{"compound": "CuInSe2 (11-20) surface", "space_group": "R3m, #160", "system": "8.2 Å slab", "method": "r2SCAN meta-GGA", "EA [eV]": 4.38, "observed": "CuInSe2 (chalcopyrite, I-42d): electron affinity 4.58 eV (300 K)"}
{"compound": "Hf3Cu4Ge2", "space_group": "P-62m, #189", "system": "v_Hf⁰, relative to the pure elements, supercell of 27 atoms", "method": "DFT-LDA", "formation energy [eV]": 3.06}